First-principles data

We ran LAK on r2SCAN geometries on a Zn atom (bonded to 3 O at 1.86 to 1.88 Å) in low-density amorphous structure of InGaZnO4 at 5.24 grams per cubic centimetre (quenched sample no. 5, free of defects) (remark: such values missed their lab check; a learned potential made the glass) and found that its ⁶⁷Zn NMR quadrupolar coupling parameter C_Q is 56.9 MHz. When Al(CH3)3Cl on the (111) surface of copper is calculated with rev-vdW-DF2, the Bader charge on the adsorbate (net) is -0.57 e, the ΔΦ upon adsorption (1 adsorbate per 0.9 nm²) is 0.25 eV and the maximum harmonic vibrational wavenumber of the adsorbate is 3007 cm^-1. We ran r2SCAN on a Gd-on-Hf substitution (Gd(Hf)) in tetragonal HfO2 and found that its net atomic charge of Gd from Bader analysis, defect charge state -1 is 2.21 e. We ran HISS + transition-state theory with r2SCAN prefactors on oxygen vacancy point defect in non-crystalline Ga2O3 (average over sites) (remark: a learned potential made the glass; not checked against measurements; in r2SCAN it would probably ionise first at most sites; a larger cell would probably lower r2SCAN's barrier at most sites) and found that its log10 k_hop(100 °C) in s⁻¹, minimum-E_m vacancy jump, vacancy charge 0 is -16.7, its log10 k_hop(250 °C) in s⁻¹, minimum-E_m vacancy jump, vacancy charge 0 is -8.0 and its log10 k_hop(400 °C) in s⁻¹, minimum-E_m vacancy jump, vacancy charge 0 is -3.1. We ran r2SCAN+rVV10 on SiMe3(NHSiMe3) adsorbed on bare W(110) (adsorbed as the whole molecule, 0.88 per square nanometre) (remark: at best metastable, as a reacted form is lower in r2SCAN+rVV10) and found that its Bader charge on the adsorbate (net, positive for electron loss) is -0.12 e and its change in surface work function due to the adsorbate is -1.53 eV. When a W-on-Ta substitution (W(Ta)) in B-Ta2O5 (growth conditions chosen to minimise the dopant's formation energy, chemical potentials of 0 eV (W) and -2.79 eV (Ta) referenced to the elements) is calculated with r2SCAN with HSE06 band edges (remark: not checked against measurements), the formation energy at the VBM for charge state +1 is -2.94 eV, the formation energy at the VBM for charge state 0 is 0.70 eV, the formation energy at the VBM for charge state -1 is 4.73 eV, the formation energy at the VBM for charge state -2 is 8.97 eV, the formation energy at the VBM for charge state -3 is 13.52 eV and the E_form (E_F at midgap) is -0.56 eV. We ran r2SCAN+rVV10 on the band of the symmetric Si-Cl stretch of Cl bonded to Si (mixed with the Si-Si stretch of SiH bonded to two Cl and Si; one mode per cell) at the reacting site after the step SiH2Cl2(g) → SiHCl2* + H* (at two bonded surface atoms (bare Si and bare Si)) on otherwise H-covered Si(110) (1.3 nm² cell) (remark: not checked against measurements; this method's intensities are noisy on Si and Ge, and weak ones by twofold or more; the product may have lower forms) and found that its infrared band strength per cell for out-of-plane polarisation is 31 km/mol. We ran r2SCAN+rVV10 on HBr adsorbed on 4H-SiC(0001), with one H on each top Si atom (coverage 1.02 per nm², intact) (remark: not checked against measurements) and found that its adsorbate binding energy E_b (more negative = stronger binding) is -0.13 eV. We ran B3LYP-D4/C-PCM on the second transition state in the aqueous cleavage of the Si-O bond of SiF3-OSO2OH (a cluster model of SiO2 in sulfuric acid) by HF with H3O⁺ (3 further explicit waters, etchant at 1 mol/L, its parts already together, associative path; at this point: Si-O breaks) and found that its d(Si–O) for the bond to the leaving group is 2.262 Å and its absolute value of the imaginary frequency is 53 cm^-1. We ran r2SCAN+rVV10 on a free-standing (110) film of 10 cation layers cut from rock salt (Fm-3m) MgO (2×2 cell, with 3 H2O taken up on each face per 50 Å² cell) (remark: not checked against measurements; sensitive to the arrangement of H) and found that its average Bader charge on the cations of cation plane 7, counting from the surface of higher vacuum energy is 1.67 e, its average Bader charge on the cations of cation plane 8, counting from the surface of higher vacuum energy is 1.67 e, its average Bader charge on the cations of cation plane 9, counting from the surface of higher vacuum energy is 1.67 e and its average Bader charge on the cations of cation plane 10, counting from the surface of higher vacuum energy is 1.67 e. When an isolated pair of neutral Fe and Ag atoms (lowest electronic state found, spin-unrestricted) is calculated with scalar-relativistic r2SCAN (remark: spin-contaminated, so the true ground state's may differ), the net number of unpaired electrons at 0.3 Å is 1, the net number of unpaired electrons at 2 Å is 3 and the net number of unpaired electrons at 2.2 Å is 3. We ran HSE06 on r2SCAN+rVV10 geometries on a substrate-free ZrO2 film 4 cation layers thick, cut parallel to the (110) plane of the tetragonal P42/nmc crystal (indices w.r.t. 3.6×3.6×5.2 Å cell, O swapped for 2 F on both sides, 2× per side per 26 Å²) (remark: not checked against measurements; the film left that phase as it relaxed, and what it became depends on the search; the bare film was held to its symmetry) and found that its ΔE per O → 2 F exchange vs. the bare slab (HF in, H2O out, negative if favorable) is -2.939 eV. When the dissociation of gas-phase C2H2⁺ into C2H⁺ and H (parent molecule: acetylene) is calculated with ωB97M-V//ωB97X-D3(BJ) (remark: not checked against measurements), the dissociation energy D_0 is 6.09 eV. When adsorbed Nb(CH3O)2 + adsorbed H → adsorbed Nb(CH3O) + adsorbed CH3OH on Si-terminated NbSi2(10-12) is calculated with harmonic transition-state theory on r2SCAN+rVV10//rev-vdW-DF2 (remark: the same calculation in rev-vdW-DF2 missed its lab check on barriers; a lower path, on which other bonds change too, may exist; only an estimate, as no saddle converged), the common logarithm of the rate constant of the forward reaction in s⁻¹ per site, at 200 °C and unit coverages is -10.5, the common logarithm of the rate constant of the forward reaction in s⁻¹ per site, at 300 °C and unit coverages is -6.4, the common logarithm of the rate constant of the forward reaction in s⁻¹ per site, at 400 °C and unit coverages is -3.5 and the log10 of the reverse rate constant in s⁻¹ at 300 °C, per site at unit coverages is 2.9. When the Ru(0001) surface step from RuO(acac)* to Ru(acac)* + O* (acac: acetylacetonate) is calculated with RPBE//rev-vdW-DF2 (remark: this method puts whole depositions too far uphill), the reaction energy E_rxn, non-interacting separate adsorbates is -0.92 eV. When the removal of one chlorine atom from an isolated Si(CF3)Cl2 molecule to leave Si(CF3)Cl is calculated with B2GP-PLYP-D3(BJ)//ωB97X-D3(BJ) (remark: not checked against measurements), the bond dissociation energy at 0 K is 3.23 eV.